Li4BaBi2 (space group R-3m), (10-11) surface, 12.4 Å film; r2SCAN; electron affinity χ 2.09 eV
InBi (space group P63mc), (11-20) surface, 4.7 Å film; PBEsol; electron affinity χ 3.48 eV
Pb3 S2 Sn2 Te3(010) slab (space group Cm), 6.5 Å thick film; LDA; electron affinity χ 4.31 eV
ordered InSe₀.₅S₀.₅ (space group P6₃mc), nanosheet, layer count 1; LDA (remark: doubtful); electron affinity χ 4.90 eV
delafossite ScAgO₂(112̄0) slab, 9.6 Å thick film; LDA; electron affinity χ 3.10 eV
Ge3SiC (space group Cm), (010) surface, 3.7 Å film; r2SCAN; electron affinity χ 4.26 eV
Ba1 O6 Pt1 Te1(112̄0) slab (space group P312), 5.3 Å thick film; PBEsol (remark: doubtful: the cells may differ in a second way, such as a distortion that only some of them made, so their differences needn't come from the stated change); electron affinity χ 6.02 eV
BeZnTe2 (space group P3m1), (11-20) surface, 6.2 Å film; PBEsol+D3(BJ); electron affinity χ 3.85 eV
KLiTlSb (space group R3m), (11-20) surface, 7.1 Å film; HSE12; electron affinity χ 3.02 eV
Br6 Ca2 Mn1, nanosheet; HISS; electron affinity χ 2.56 eV
Ge1 Se1 Sn1 Te1(010) slab (space group Cc), 4.2 Å thick film; HISS; electron affinity χ 3.80 eV
Fr1 Sc1 Se2(112̄0) slab (space group P6₃/mmc), 6.0 Å thick film; r2SCAN; electron affinity χ 2.42 eV
La1 Te4 Tl5(010) slab (space group C2/m), 4.6 Å thick film; PBEsol; electron affinity χ 3.40 eV
Ag2SeO4 (space group Fddd), (001) surface, 6.3 Å film; HSE06; electron affinity χ 4.81 eV
Br3 Cs1 Sr1(112̄0) slab (space group R3c), 8.4 Å thick film; PBEsol; electron affinity χ 2.28 eV
Ag1 Al1 Cd2 O4(100) slab (space group I4̄2m), 12.6 Å thick film; LDA; electron affinity χ 6.72 eV
Br1 H1 S1 Sr1(112̄0) slab (space group P6₃mc), 9.3 Å thick film; r2SCAN; electron affinity χ 1.97 eV
ordered Sn₀.₂₅Ge₀.₇₅(112̄0) slab (space group R3m), 6.3 Å layer with hydrogen surface passivation; LDA; electron affinity χ 3.62 eV
Bi2 O2 Se1(100) slab (space group C2/c), 12.4 Å thick film; r²SCAN+D4; electron affinity χ 2.80 eV
Ba1 Mn1 O6 W1(112̄0) slab (space group P312), 10.2 Å thick film; LDA+U; electron affinity χ 4.84 eV
Rb2Co2NiS4 (space group Fmmm), (110) surface, 7.3 Å film; r2SCAN; electron affinity χ 3.46 eV
Ge2 Mg1 O6 Sn1(001) slab (space group C2/c), 10.7 Å thick film; PBEsol; electron affinity χ 3.50 eV
Pb1 Sn1 Te2, (112̄0)-oriented film, t_film ≈ 9 Å, surface ∥ parent {110}_cubic; PBEsol; electron affinity χ 3.98 eV
ordered In₀.₈Al₀.₂P(100) slab (space group I4̄m2), 8.2 Å thick film; r²SCAN+D4; electron affinity χ 3.92 eV
Ga1 In1 Te3(001) slab (space group P2₁/c), 16.6 Å thick film; PBEsol; electron affinity χ 4.40 eV
Ag1 Cl5 Na4(112̄0) slab (space group R3̄m), 4.0 Å thick film; PBEsol; electron affinity χ 2.55 eV
Ga1 In1 O4 Zn1(112̄0) slab (space group R3m), 6.6 Å thick film; r2SCAN; electron affinity χ 4.45 eV
Hf1 I6 Na2, nanosheet; HSEsol; electron affinity χ 3.88 eV
K1 Rb1 S1(001) slab (space group Pnma), 9.4 Å thick film; LDA; electron affinity χ 0.77 eV
Pt1 S1 Si1, (100)-oriented film, ~9 Å thick, outermost S replaced by O; HSE06; electron affinity χ 4.77 eV
As1 Sb1 Te3 (space group Pnma), nanosheet, 3 layers thick; LDA; electron affinity χ 4.42 eV
ordered CdS₀.₅Se₀.₅(110) slab (space group I4̄2d), 8.4 Å thick film; vdW-DF-cx; electron affinity χ 4.23 eV